Simulation summary

(11-20) hexagonal Y2O3 surface in No. 164, t_film = 7.3 Å / SevenNet-0 (machine-learned potential) / surface energy γ 1.32 J/m²; vs experiment: Y2O3 (cubic, Ia-3): mean surface energy = 1.66 J/m² (surface enthalpy)
(010) CaC2-II surface in No. 15, t_film = 8.2 Å / r2SCAN meta-GGA / theoretical band gap 2.45 eV
LaAlGe in I41md / DFT (PBEsol) (remark: doubtful) / N(E) within ~0.2 eV of E_F 0.176 states/eV per atom
RbCsO2 in No. 44 / HSE06@PBE / theoretical minimum direct band gap 3.535 eV
Janus SnSSe in No. 156, sheet, 3 layers thick / r2SCAN+rVV10 / cleavage energy 0.29 J/m²
Ru2Co7Rh3 in No. 150 / DFT (PBE) / net spin moment 0.76 μ_B/atom
Zn6Se2STe3 in No. 157 / vdW-DF-cx (remark: doubtful: the gap is so narrow that the bands may be inverted) / directionally averaged hole effective mass (harmonic mean) 0.179 m_e
Ge2SiN4 in No. 122, neutral N-site vacancy, 28 atoms/cell / r2SCAN0 / theoretical largest gap near E_F 1.881 eV / theoretical highest occupied to lowest unoccupied eigenvalue gap 0.000 eV
Mo3WSe4S2Te2 in No. 6 / DFT-LDA (remark: doubtful: it includes the strain energy of another functional's geometry) / formation enthalpy -0.66 eV per atom
alpha-TiBr3, Mn incorporated on the Ti sublattice, 12.5% Mn-doped / DFT-LDA / M_tot per cell 11 μB / maximum atom-resolved spin moment 4.177 μB
(10-10) 2H-SiC surface, 16.0 Å layer with hydrogen surface passivation / WC (remark: doubtful: it includes the strain energy of another functional's geometry) / surface energy referenced to the bulk and molecular H2 0.025 J/m²
Pb2GeSiO8 in No. 12 / r2SCAN meta-GGA (remark: doubtful) / directionally averaged hole effective mass (harmonic mean) 2.358 m_e